First-principles data

Crystal & Symmetry & Theory & Density of states at the Fermi level [per eV per atom] \\
\hline
titanium palladium silicide (Ti3Pd4Si4) & Immm & DFT (r2SCAN) & 0.29 \\